Relaxed structures from a DFT study of COOH adsorbed on Al-terminated D023-ZrAl3(110)

They can include metastable forms and reference structures, such as a clean host or a free molecule. Learned potentials proposed many of the starting structures, and made any amorphous part.

A slab (Al66CHO2Zr18), relaxed in rev-vdW-DF2 with the first 48 atoms held:
88
Lattice="12.1265 0 0 -0.2084 12.1247 0 0 0 25" pbc="T T F"
Al 6.063 0 6
Al 0.993 1.01 6
Al 8.05 2.021 6
Al 2.979 3.031 6
Al 10.036 4.042 6
Al 4.966 5.052 6
Al -0.104 6.062 6
Al 6.952 7.073 6
Al 1.882 8.083 6
Al 8.938 9.094 6
Al 3.869 10.104 6
Al 10.925 11.114 6
Al 3.529 0.505 7.417
Zr 10.662 1.439 7.417
Zr 5.437 2.602 7.417
Al 0.444 3.537 7.417
Al 7.502 4.546 7.417
Zr 2.508 5.481 7.417
Zr 9.41 6.644 7.417
Al 4.416 7.579 7.417
Al 11.474 8.588 7.417
Zr 6.481 9.523 7.417
Zr 1.256 10.685 7.417
Al 8.389 11.62 7.417
Al 6.063 0 8.834
Al 0.993 1.01 8.834
Al 8.05 2.021 8.834
Al 2.979 3.031 8.834
Al 10.036 4.042 8.834
Al 4.966 5.052 8.834
Al -0.104 6.062 8.834
Al 6.952 7.073 8.834
Al 1.882 8.083 8.834
Al 8.938 9.094 8.834
Al 3.869 10.104 8.834
Al 10.925 11.114 8.834
Zr 3.451 0.581 10.25
Al 10.584 1.516 10.25
Al 5.515 2.525 10.25
Zr 0.522 3.46 10.25
Zr 7.423 4.623 10.25
Al 2.43 5.558 10.25
Al 9.488 6.567 10.25
Zr 4.495 7.502 10.25
Zr 11.396 8.665 10.25
Al 6.403 9.599 10.25
Al 1.334 10.608 10.25
Zr 8.467 11.543 10.25
Al 8.051 2.016 11.586
Al 10.035 4.041 11.582
Al 12.02 6.064 11.584
Al 1.877 8.085 11.586
Al 3.868 10.103 11.582
Al 5.857 12.122 11.584
Al 1.009 1.026 11.725
Al 2.969 3.02 11.719
Al 4.977 5.063 11.719
Al 6.937 7.058 11.726
Al 8.95 9.105 11.716
Al 10.918 11.107 11.704
Zr 10.658 1.454 13.045
Zr 5.452 2.588 13.047
Zr 2.494 5.496 13.047
Zr 9.414 6.629 13.046
Zr 6.467 9.526 13.046
Zr 1.27 10.681 13.045
Al 3.478 0.565 13.411
Al 0.505 3.487 13.411
Al 7.441 4.598 13.408
Al 4.469 7.518 13.408
Al 11.373 8.69 13.373
Al 8.492 11.521 13.372
Al 8.059 2.009 14.238
Al 10.037 4.043 14.227
Al 12.016 6.081 14.234
Al 1.87 8.092 14.237
Al 3.87 10.105 14.227
Al 5.873 12.119 14.235
Al 1.028 1.045 14.536
Al 2.974 3.025 14.527
Al 4.971 5.057 14.526
Al 6.917 7.037 14.537
Al 8.816 8.967 14.64
Al 11.04 11.232 14.62
O 10.475 10.662 16.326
C 9.576 9.749 16.359
O 9.189 9.367 17.573
H 9.696 9.885 18.242

A slab (Al66CHO2Zr18), relaxed in rev-vdW-DF2 with the first 48 atoms held:
88
Lattice="12.1265 0 0 -0.2084 12.1247 0 0 0 25" pbc="T T F"
Al 6.063 0 6
Al 0.993 1.01 6
Al 8.05 2.021 6
Al 2.979 3.031 6
Al 10.036 4.042 6
Al 4.966 5.052 6
Al -0.104 6.062 6
Al 6.952 7.073 6
Al 1.882 8.083 6
Al 8.938 9.094 6
Al 3.869 10.104 6
Al 10.925 11.114 6
Al 3.529 0.505 7.417
Zr 10.662 1.439 7.417
Zr 5.437 2.602 7.417
Al 0.444 3.537 7.417
Al 7.502 4.546 7.417
Zr 2.508 5.481 7.417
Zr 9.41 6.644 7.417
Al 4.416 7.579 7.417
Al 11.474 8.588 7.417
Zr 6.481 9.523 7.417
Zr 1.256 10.685 7.417
Al 8.389 11.62 7.417
Al 6.063 0 8.834
Al 0.993 1.01 8.834
Al 8.05 2.021 8.834
Al 2.979 3.031 8.834
Al 10.036 4.042 8.834
Al 4.966 5.052 8.834
Al -0.104 6.062 8.834
Al 6.952 7.073 8.834
Al 1.882 8.083 8.834
Al 8.938 9.094 8.834
Al 3.869 10.104 8.834
Al 10.925 11.114 8.834
Zr 3.451 0.581 10.25
Al 10.584 1.516 10.25
Al 5.515 2.525 10.25
Zr 0.522 3.46 10.25
Zr 7.423 4.623 10.25
Al 2.43 5.558 10.25
Al 9.488 6.567 10.25
Zr 4.495 7.502 10.25
Zr 11.396 8.665 10.25
Al 6.403 9.599 10.25
Al 1.334 10.608 10.25
Zr 8.467 11.543 10.25
Al 6.049 -0.001 11.61
Al 8.051 2.022 11.586
Al 10.037 4.041 11.582
Al -0.104 6.061 11.582
Al 1.879 8.08 11.583
Al 3.871 10.118 11.62
Al 1.01 1.02 11.718
Al 2.969 3.013 11.716
Al 4.976 5.065 11.71
Al 6.94 7.066 11.716
Al 8.946 9.107 11.716
Al 10.911 11.103 11.711
Zr 10.666 1.444 13.048
Zr 5.453 2.611 13.038
Zr 2.503 5.472 13.046
Zr 9.421 6.633 13.043
Zr 6.474 9.53 13.022
Zr 1.249 10.667 13.04
Al 3.53 0.505 13.321
Al 0.523 3.457 13.433
Al 7.444 4.621 13.42
Al 4.471 7.522 13.421
Al 11.399 8.644 13.421
Al 8.44 11.566 13.43
Al 8.065 2.05 14.231
Al 10.041 4.039 14.231
Al -0.102 6.054 14.231
Al 1.857 8.06 14.228
Al 6.126 0.082 14.364
Al 3.789 10.029 14.37
Al 1.05 0.994 14.535
Al 2.996 2.974 14.537
Al 4.978 5.061 14.532
Al 6.942 7.084 14.533
Al 8.926 9.102 14.532
Al 10.916 11.102 14.53
O 5.405 11.675 16.14
C 4.535 10.74 16.155
O 4.178 10.297 17.355
H 4.691 10.789 18.041

A slab (Al66CHO2Zr18), relaxed in rev-vdW-DF2 with the first 48 atoms held:
88
Lattice="12.1265 0 0 -0.2084 12.1247 0 0 0 25" pbc="T T F"
Al 6.063 0 6
Al 0.993 1.01 6
Al 8.05 2.021 6
Al 2.979 3.031 6
Al 10.036 4.042 6
Al 4.966 5.052 6
Al -0.104 6.062 6
Al 6.952 7.073 6
Al 1.882 8.083 6
Al 8.938 9.094 6
Al 3.869 10.104 6
Al 10.925 11.114 6
Al 3.529 0.505 7.417
Zr 10.662 1.439 7.417
Zr 5.437 2.602 7.417
Al 0.444 3.537 7.417
Al 7.502 4.546 7.417
Zr 2.508 5.481 7.417
Zr 9.41 6.644 7.417
Al 4.416 7.579 7.417
Al 11.474 8.588 7.417
Zr 6.481 9.523 7.417
Zr 1.256 10.685 7.417
Al 8.389 11.62 7.417
Al 6.063 0 8.834
Al 0.993 1.01 8.834
Al 8.05 2.021 8.834
Al 2.979 3.031 8.834
Al 10.036 4.042 8.834
Al 4.966 5.052 8.834
Al -0.104 6.062 8.834
Al 6.952 7.073 8.834
Al 1.882 8.083 8.834
Al 8.938 9.094 8.834
Al 3.869 10.104 8.834
Al 10.925 11.114 8.834
Zr 3.451 0.581 10.25
Al 10.584 1.516 10.25
Al 5.515 2.525 10.25
Zr 0.522 3.46 10.25
Zr 7.423 4.623 10.25
Al 2.43 5.558 10.25
Al 9.488 6.567 10.25
Zr 4.495 7.502 10.25
Zr 11.396 8.665 10.25
Al 6.403 9.599 10.25
Al 1.334 10.608 10.25
Zr 8.467 11.543 10.25
Al 6.064 0 11.583
Al 8.052 2.019 11.585
Al 10.038 4.041 11.585
Al -0.104 6.063 11.583
Al 1.88 8.085 11.585
Al 3.868 10.106 11.585
Al 1.006 1.023 11.704
Al 2.976 3.027 11.715
Al 4.981 5.068 11.721
Al 6.938 7.058 11.722
Al 8.947 9.102 11.721
Al 10.912 11.102 11.703
Zr 10.674 1.427 13.034
Zr 5.458 2.595 13.044
Zr 2.501 5.502 13.044
Zr 9.42 6.626 13.045
Zr 6.464 9.532 13.045
Zr 1.243 10.697 13.034
Al 3.456 0.581 13.447
Al 0.522 3.465 13.448
Al 7.443 4.606 13.419
Al 4.478 7.521 13.419
Al 11.396 8.667 13.454
Al 8.471 11.543 13.454
Al 6.068 0 14.228
Al 8.076 2.014 14.231
Al 10.046 4.021 14.231
Al -0.104 6.066 14.228
Al 1.875 8.109 14.231
Al 3.848 10.113 14.231
Al 2.998 3.049 14.522
Al 4.979 5.065 14.537
Al 6.941 7.061 14.537
Al 8.925 9.08 14.528
Al 1.032 1.048 14.663
Al 10.906 11.094 14.66
C 0.364 0.363 16.496
O 11.385 11.577 16.481
O 0.768 0.765 17.695
H 0.274 0.258 18.383
